Calculated properties

According to HSE06-D3(BJ)//r²SCAN+rVV10, the reaction C6H6N* + H* → aniline at a full inhibitor layer of aniline (bound by aniline + OH* → C6H6N* + H2O; 3.6 per nm²) on wurtzite CoO(0001) with 5.7 bridging OH per nm² (a model of cobalt's native oxide) (1.40 nm² cell) (remark: r2SCAN+rVV10 missed its lab check on layers' densities and losses; other bonds change too) has an energy of reaction to the separated products of 2.31 eV and a desorption energy of the gaseous by-product of 1.57 eV.